Simulation summary

| crystal | space group | case | theory | remark | result |
|---|---|---|---|---|---|
| monoclinic hafnium dioxide | - | Sn–Al defect pair (Sn_Hf–Al_Hf), charge 0, spin 1/2, about C1 symmetry, nucleus: O with 1 Sn at 2.04 Å and 2 Hf at 2.07 to 2.17 Å, 2.77 Å from the atom with the most spin | PBEsol on HSE06 geometries | a lower, rearranged state exists | isotropic ¹⁷O hyperfine coupling a -4.64 MHz; axial ¹⁷O hyperfine coupling b (A∥ = a + 2b) -9.83 MHz; quadrupole coupling eQVzz/h of ¹⁷O -3.44 MHz; net spin on the atom (in its Voronoi cell) 0.061 electrons |
| ordered Hf₀.₅Zr₀.₅O₂ | Pc | Ga–C defect pair (Ga_Hf–C_O), polar orthorhombic phase, Hf and Zr in alternate (001) planes, charge 0, spin 1/2, on the O site with 2 Hf and 1 Zr at a mean 2.11 Å, about C1 symmetry, nucleus: O with 1 C at 1.44 Å, 1 Hf at 2.11 Å and 2 Zr at 2.24 to 2.83 Å, 1.44 Å from the atom with the most spin | PBEsol on HSE06 geometries | this charge is never the stable one | isotropic ¹⁷O hyperfine coupling a -0.79 MHz; axial ¹⁷O hyperfine coupling b (A∥ = a + 2b) -12.4 MHz; quadrupole coupling eQVzz/h of ¹⁷O -6.90 MHz; net spin on the atom (in its Voronoi cell) 0.077 electrons |
| α-aluminium oxide | R3̄c | Ca–C defect pair (Ca_Al–C_Al), charge -3, spin 1/2, about C1 symmetry, nucleus: O with 1 C at 1.46 Å and 3 Al at 1.88 to 2.07 Å, 1.46 Å from the atom with the most spin | r2SCAN on HSE06 geometries | in a test radical the isotropic part was over 25% off the all-electron value | isotropic ¹⁷O hyperfine coupling a -26.7 MHz; axial ¹⁷O hyperfine coupling b (A∥ = a + 2b) -9.02 MHz |